DFT results

| compound | space group | system | method | remark | ²⁹Si Fermi contact term [MHz] | ²⁹Si dipolar hyperfine coupling T (A∥ = a_iso + 2T) [MHz] |
|---|---|---|---|---|---|---|
| silicon-I | - | complex of substitutional zinc and substitutional zinc, charge +1, spin 1/2, about C2h symmetry, nucleus: Si with 3 Si at 2.33 to 2.36 Å and 1 Zn at 2.41 Å, 4.05 Å from the atom with the most spin, mean of 4 alike | PBEsol on HSE06 geometries | probably depends on the cell's size; sensitive to the k-mesh; rough, as it's sensitive to the k-mesh; the isotropic part lacks core polarization | -5.14 | -3.50 |
| 4H-silicon carbide | P63mc | boron on the carbon site, 4H polytype, charge 0, spin 1/2, on the quasi-cubic site of C, about C1 symmetry, nucleus: Si with 3 C at 1.89 to 1.90 Å and 1 B at 1.92 Å, 1.92 Å from the atom with the most spin, mean of 2 alike | PBEsol on HSE06 geometries | the isotropic part lacks core polarization | 13.3 | 0.30 |
| alpha-quartz silica | - | complex of an interstitial fluorine atom and magnesium on the silicon site, charge -2, spin 1/2, about C1 symmetry, nucleus: Si with 4 O at 1.59 to 1.62 Å, 3.25 Å from the atom with the most spin | PBEsol on HSE06 geometries | the isotropic part lacks core polarization | 4.01 | -0.37 |
| beta-silicon nitride | - | platinum on the silicon site, charge -3, spin 1/2, about C1 symmetry, nucleus: Si with 4 N at 1.66 to 1.77 Å, 3.26 Å from the atom with the most spin | DD-PBE0 on HSE06 geometries | the isotropic part lacks core polarization | 6.57 | -1.47 |